{"compound": "Al₄P₃As", "space_group": "P4̄m2, tetragonal", "system": "under uniaxial strain of -0.8% in the [100] direction", "method": "PET-OMat-S (machine-learned potential)", "strain energy Es [meV atom⁻¹]": 0.540, "σ (uniaxial, tension positive) [GPa]": -0.990}
{"compound": "MgTl₂Te₄", "space_group": "R3̄m, rhombohedral", "method": "r2SCAN+D3(BJ)", "density of states N(E) averaged over approximately EF ± 0.2 eV [states/eV per atom]": 0.140}
{"compound": "Ni2Ge3O8", "space_group": "C2/m", "method": "PET-OMat-S (machine-learned potential)", "Hill-averaged shear modulus GH [GPa]": 81.62, "E_VRH [GPa]": 206.6, "Poisson's ratio (Hill)": 0.265, "polycrystalline longitudinal sound velocity [km s⁻¹]": 6.776, "speed of sound (shear waves, polycrystal) [km s⁻¹]": 3.830, "Debye temperature (elastic) [K]": 576.7}
{"compound": "Mo₂IrRh", "space_group": "P4/mmm, tetragonal", "method": "HSEsol", "density of states N(E) averaged over approximately EF ± 0.4 eV [states/eV per atom]": 0.407, "maximum phonon frequency at Γ (simulation cell) [cm-1]": 229.6, "energy relative to the composition-weighted average of MoIr and MoRh in their P4/mmm forms [meV atom⁻¹]": -6.765}
{"compound": "WAl", "space_group": "Pm3̄m, cubic", "method": "AM05", "formation energy per atom [eV/atom]": 0.36}
{"compound": "SrNiSnGe₂", "space_group": "I4mm, tetragonal", "method": "r²SCAN", "atomic volume [Å³ per atom]": 20.9}
{"compound": "elemental sulfur", "space_group": "P3₂21, trigonal", "system": "+3.6% shear, axes [11̄00] and [112̄0]", "method": "mTASK", "calculated smallest direct gap [eV]": 3.590}
{"compound": "Sr2SeH2", "space_group": "I4/mmm", "system": "+2.25% shear strain between [110] and [001]", "method": "r²SCAN", "static dielectric constant": 12.3}
{"compound": "TiSe", "space_group": "P63/mmc", "system": "+0.5% uniaxial strain along [0001]", "method": "PBEsol", "calculated E_gap [eV]": 0.00}
{"compound": "LiYAuIn", "space_group": "F4̄3m, cubic", "system": "keeping the LiYAuAl lattice", "method": "WC", "calculated E_gap [eV]": 0.23}
{"compound": "Ba₈ZnCd₃", "space_group": "C2/m, monoclinic", "method": "PET-MAD-S 1.6 (machine-learned potential)", "bulk modulus K [GPa]": 14}
{"compound": "CdAl4P4Te", "space_group": "R3m", "method": "PBEsol", "formation energy per atom [eV/atom]": -0.45}